rev-vdW-DF2 gives TaNb2WO8 (Imm2) an energy of formation of -2.36 eV per atom. r2SCAN predicts that the (10-10) surface of Mg4NiAu2 (R-3m) (5.2 Å film) has a density of states within about 0.2 eV of the Fermi level of 0.455 states/eV per atom. HSE06 gives a neutral C vacancy (next to 1 Hf, 4 Nb and 1 Ta) in HfTaNbC3 (P4mm) (48-atom cell, from the pure elements) (remark: doubtful: it includes the strain energy of another functional's geometry) a defect formation energy of 0.53 eV. HISS predicts that a sheet of ZnMoO4 (C2/c) (2 layers) has an electron affinity of 4.65 eV. r2SCAN+D3(BJ) predicts that Cl substituting for O in Hf2O (Pnnm) (1 in 8) has a substitution energy of 4.97 eV. vdW-DF-C09 predicts that Si_P (4-fold site) in trigonal Sr3Ag2Zn2P4 (P-3m1) (site fraction 1/16) (remark: doubtful: it includes the strain energy of another functional's geometry) has a substitution energy of 1.44 eV. PBEsol gives tetragonal Ti2WCu (P4/mmm) (remark: without LO-TO splitting) a top optical phonon of 299 cm⁻¹. HSE06 predicts that rhombohedral Sc4PdZnGa2 (R-3m) (remark: doubtful: it includes the strain energy of another functional's geometry) has an energy of formation of -0.72 eV per atom.